DFT-r2SCAN predicts that a Zn atom (neighbours O at 1.96, 2.02 and 2.03 Å; H at 1.61 Å; nearest metal Zn at 2.65 Å; 1.61 Å from the defect) at an O vacancy holding one H (charge -1; as H on metal; the missing O was bonded to 2 In, 1 Ga and 1 Zn; nearest metals In at 1.3 Å, In at 2.1 Å, Ga at 2.3 Å, Zn at 2.7 Å and Ga at 3.4 Å) in a-InGaZnO4 model prepared by cooling at 3 K/ps (remark: not checked against measurements; a learned potential made the glass; metals trap two of the electrons, and in HSE06 such forms are almost never as stable as charge +1; without the cell's charged background, about 0.2 eV higher per unit of positive charge; with the core hole its sign may differ) has an initial-state zinc 1s core-electron binding energy minus its mean value in the film without defects of 0.63 eV and a Zn 1s binding energy shift without final-state effects, relative to the same atom in the absence of the defect of 0.53 eV.
DFT-r2SCAN predicts that a Zn atom (bonded to 4 O; 2.79 Å from the defect) at an O vacancy holding one H (charge -1; as H on metal; the missing O was bonded to 1 In and 3 Zn; nearest metals Zn at 1.9 Å, Zn at 2.0 Å, Zn at 2.1 Å, In at 2.1 Å and Zn at 3.0 Å) in amorphous In-Zn-O with In:Zn = 1:3 (remark: not checked against measurements; a learned potential made the glass; it may ionize in a larger cell; metals trap two of the electrons, and in HSE06 such forms are almost never as stable as charge +1; without the cell's charged background, about 0.2 eV higher per unit of positive charge; with the core hole its sign may differ) has an initial-state zinc 1s core-electron binding energy minus its mean value in the film without defects of 0.35 eV and a Zn 1s binding energy shift without final-state effects, relative to the same atom in the absence of the defect of 0.03 eV.